DFT (LDA) gives MnPt5Sb (manganese platinum antimonide) [P4/mmm, tetragonal] (in the MnCu5Sb lattice) a magnetic moment of 0.51 μB/atom.

DFT-PBEsol predicts that Fe2BC [P-6m2] has a magnetic moment of 0.05 μB/atom.

rev-vdW-DF2 gives LuFeNO [P4/mmm, tetragonal] (collinear uudd ordering) a magnetic moment of 0.00 μB/atom.

CAM-B3LYP gives CaCoF5 (calcium cobalt fluoride) [C2/m, monoclinic] a magnetic moment of 0.00 μB/atom.